* carbon dangling bond (C on a top-layer Si site, with three C neighbors) near the interface between SiO2 and the polar faces of 4H-SiC (model 4), 0.9 Å into the 4H-SiC from interface 1, the Si face, (0001), of 4H-SiC against SiO2, total charge 0, reaction: C-Cl + H2O → C-OH + HCl: r2SCAN+rVV10 (remark: one path at one site in one model; an end point may not be fully relaxed; not checked against measurements) relative energy of the transition structure (zero: neutral passivated defect alone + gaseous H2O) 2.35 eV, EFS relative to isolated neutral passivated site + H2O(g) 0.27 eV
* SiO2/Si(001), Si dangling bond (backed by three Si, a centre of the Pb family) near the interface, 0.9 Å into the Si from interface 1, total charge 0, reaction: Si-F + H2O → Si-OH + HF: HISS (remark: one path at one site in one model; not checked against measurements) relative energy of the transition structure (zero: neutral passivated defect alone + gaseous H2O) 1.39 eV